Within r2SCAN+rVV10, Be2CON2 (P63/mmc) is found to have an E_form of -1.35 eV atom⁻¹.

YMgPd intermetallic (P-62m) was studied in DFT-r2SCAN, where its E_form equals -0.69 eV atom⁻¹.

Within r2SCAN+rVV10, gold(III) fluoride (P6122) (NM calculation) is found to have a mass per unit volume of 7.11 g/cm3 and a cohesive energy per atom of 2.77 eV atom⁻¹. In the lab, AuF3 (P6122) shows a density of 6.75 g/cm³ (293 K).

The (110) surface plane of potassium bismuth telluride (K3BiTe3) (P213) was studied in r2SCAN+rVV10, where its surface energy per unit area equals 0.31 J/m^2.

Within DFT-r2SCAN, the (011) surface plane of lithium tantalum nitride (LiTa3N4) (Pnnm) is found to have a surface energy per unit area of 2.27 J/m^2.

Within DFT-PBEsol, LaFeZn2Ga4 (P-4m2) is found to have a net magnetic moment μ of 0.00 μB per atom.

PtO(SeO4) (P-1) was studied in r2SCAN+rVV10, where its atomic volume equals 11.9 Å³/atom.

Within DFT-r2SCAN, silver hafnium iridium oxide (Ag2HfIrO5) (Cmc21) (remark: the magnetic order is undecided) is found to have a net magnetic moment μ of 0.00 μB per atom.